Task: estimate the PBEsol result for interfacial diffusion of Mg at the Ru(0001)/TiN(111) coincidence interface with Ti-terminated TiN (lattices matched 16:13 by surface cells, in-plane rotation 13.9°, TiN lattice strained to fit by 0.3% and 0.3%) (remark: the same calculation in r2SCAN missed its lab check; an idealized interface).
Answer: migration barrier of the pair of substitutional Mg and a vacancy on Ru sites (along [2-1-10]) 2.40 eV and migration barrier of the pair of substitutional Mg and a vacancy on Ru sites (along [01-10]) 2.40 eV